- a bilayer of H-WSTe (Te-W-S from the bottom) on MoSe2 in AbA CaC stacking, sites lettered from the bottom, anions in capitals, strained to a common lattice: HSE06 on r2SCAN+rVV10 geometries (remark: not checked against measurements) theoretical band gap 0.9 eV
- clean CoSi2(111) surface with Si–Co–Si trilayer termination, surface Co atom (bonded to 7 Si, and to Br of the adsorbate; 0.5 Å below the adsorbate-free surface's top heavy atom) beside reacted HBr (split into Br (on Co and Si) and H (on Co)), at a coverage of 0.91/nm²: RPBE ΔSCF on r2SCAN+rVV10 geometries (remark: its lab check passed, but had no case like this; its calibration, in a metal, may not carry over; other products may be lower) Co 2p3/2 XPS peak position on a Fermi-referenced binding-energy scale calibrated with one measured line 778.27 eV